{"formula": "CoN", "sg": "F-43m", "case": "-4.5% uniaxial strain along [110]", "xc": "r2SCAN", "lowest ω_opt(Γ) (< 0 if imaginary) [cm-1]": 627.3}
{"formula": "Pd4InGaAl4", "sg": "C2/m", "case": "at 6 GPa", "xc": "MS-PBEl", "density of states N(E) averaged over approximately EF ± 0.2 eV [states/eV per atom]": 0.242}
{"formula": "GaAl₂As₂Sb", "sg": "I4̄m2", "xc": "PBEsol", "harmonic mean of the directional hole effective masses [m_e]": 0.154, "Voigt–Reuss–Hill shear modulus [GPa]": 35.61, "E_VRH [GPa]": 90.08, "elastic tensor component C11 [GPa]": 118.3, "elastic tensor component C12 [GPa]": 25.30}
{"formula": "RuPt", "sg": "P4/mmm", "case": "+1.8% shear, axes [100] and [001]", "xc": "MACE-MPA-0 (machine-learned potential)", "remark": "without LO-TO splitting", "highest-frequency Γ mode without LO–TO splitting [cm-1]": 165}
{"formula": "Sc2Nb2O7", "sg": "C2/m", "xc": "SOGGA", "enthalpy of formation [eV/atom]": -2.9}
{"formula": "Sr₃BiO", "sg": "Pm3̄m", "xc": "HSE06", "mean atomic volume [A^3/atom]": 28}
{"formula": "CaIrZn", "sg": "Imma", "xc": "r2SCAN", "ρ(300 K) [micro-ohm cm]": 78}
{"formula": "CaEu₂La₃Zn₃In₃", "sg": "Imm2", "xc": "PET-OMat-S (machine-learned potential)", "mean atomic volume [A^3/atom]": 29}
{"formula": "CsScS₂O₈", "sg": "P3̄m1", "case": "constrained to the RbScS₂O₈ lattice", "xc": "HSE06", "calculated electronic band gap [eV]": 6.3}
{"formula": "In₃YSb₂Se₆", "sg": "Cm", "xc": "r2SCAN", "calculated electronic band gap [eV]": 1.2}
{"formula": "NbH", "sg": "Cccm", "xc": "r2SCAN+rVV10", "enthalpy of formation [eV/atom]": -0.3}
{"formula": "SrCaPt₃Zn", "sg": "R3m", "case": "pressurized to 20 GPa", "xc": "AM05", "calculated electronic band gap [eV]": 0.0}
{"formula": "Rb4SeTe", "sg": "R-3m", "xc": "r2SCAN+D3(BJ)", "calculated electronic band gap [eV]": 2.2}
{"formula": "BeZn₂SeTe₂", "sg": "P3m1", "xc": "PBEsol", "mean atomic volume [A^3/atom]": 24}
{"formula": "Ta₂CN", "sg": "P3m1", "case": "ε_biax = -3% in the (0001) plane", "xc": "LDA", "density of states N(E) averaged over approximately EF ± 0.2 eV [states/eV per atom]": 0.552, "mean Fermi speed [10⁵ m/s]": 3.837}
{"formula": "Fe₆AlGaGe₄", "sg": "Immm", "xc": "LDA", "magnetization M [Bohr magnetons per atom]": 0.7}
{"formula": "Mn₂PtSn", "sg": "F4̄3m", "xc": "optPBE-vdW", "remark": "not the ground state; without LO-TO splitting", "highest-frequency Γ mode without LO–TO splitting [cm-1]": 191}
{"formula": "LuCoIrGe₂", "sg": "I4̄m2", "xc": "r2SCAN", "remark": "without LO-TO splitting", "highest-frequency Γ mode without LO–TO splitting [cm-1]": 303}
{"formula": "δ-Al₃Ni₂", "case": "-2% [112̄0] uniaxial strain", "xc": "MEAM (force field)", "ΔE vs. the undeformed cell [meV atom⁻¹]": 2.880, "uniaxial stress (+ tensile, − compressive) [GPa]": -3.304}
{"formula": "K2GeBr4", "sg": "C2/m", "xc": "PBEsol", "remark": "doubtful", "average electron effective mass [m_e]": 0.54}
{"formula": "Ba2CaSnTe4", "sg": "P2/m", "xc": "SevenNet-l3i5 (machine-learned potential)", "remark": "without LO-TO splitting", "highest-frequency Γ mode without LO–TO splitting [cm-1]": 146}
{"formula": "Sr3Ga2Se6", "sg": "I4/mmm", "xc": "SevenNet-0 (machine-learned potential)", "enthalpy of formation [eV/atom]": -1.3}
{"formula": "ZnInAlS₄", "sg": "I4̄", "case": "ε_biax = +3% in the (100) plane", "xc": "r2SCAN", "mean atomic volume [A^3/atom]": 23}
{"formula": "Sr2ScAg3", "sg": "P4/mmm", "xc": "PBEsol", "enthalpy of formation [eV/atom]": -0.2}